1. Ag3Br3Cl2 [Cm]: r2SCAN+rVV10 average volume per atom 27 A^3/atom